Simulation summary

YSc2Al2N5 in R-3m, rhombohedral / r²SCAN / volume per atom 11 A^3/atom
ordered Sc0.5Ga0.25Al0.25N in P4/mmm, tetragonal / PBE / E_form -1.1 eV/atom
CdFeCr4S8 in F-43m / MACE-MPA-0 (machine-learned potential) (remark: not the ground state) / volume per atom 19 A^3/atom
ordered InTe0.5Se0.5, atomically thin sheet, under an in-plane biaxial strain of +1% / HSE06 / computed band gap E_g 2.0 eV
39R-SiC, -1.5% biaxial strain parallel to (11-20) / EDIP (force field) / elastic strain energy 7.221 meV/atom / avg. in-plane stress (+ = tension) -7.489 GPa
AlB2-type ScB2 / LDA / mean density of states in a window of roughly ±0.2 eV centred on E_F 0.304 states/eV per atom / avg. Fermi velocity v_F 6.040 10⁵ m/s
Si2CO6 in C2, monoclinic / LDA / minimum distance from C to its nearest neighbors 1.377 Å / maximum first-shell C–neighbour separation r_max 1.381 Å
Zr6GaAl5 in C2/m, monoclinic / r²SCAN (remark: doubtful: it includes the strain energy of another functional's geometry) / E_form -0.5 eV/atom
Zn2BiBr in P3m1, trigonal / PBE+D3(BJ) / volume per atom 31 A^3/atom
Ga4Al2P3As3 in Cm / HSE06@PBE / computed smallest direct gap 1.708 eV
TaSSe in P-6m2, hexagonal / PBE+D3(BJ) (remark: without LO-TO splitting) / highest-frequency Γ mode without LO–TO splitting 387 cm-1
Hf2Ge in I4/mcm / PBE / mean density of states in a window of roughly ±0.2 eV centred on E_F 0.396 states/eV per atom